Calculated properties

With LAK, we obtain for the half-Heusler CoTiSb(110) surface (t_film = 12.5 Å) (remark: doubtful: it includes the strain energy of another functional's geometry) a surface energy of 1.76 J/m².